DFT results

* hexagonal iron monoantimonide (P6$_3$/mmc), AFM stacking of FM (0001) layers: DFT (PBE) net moment 0.00 μB/atom
* Ti$_2$CSn MAX phase: DFT (PBEsol) (remark: doubtful: the k-mesh, or the interpolation on it, may be too coarse) density of states within about 0.2 eV of the Fermi level 0.470 states/eV per atom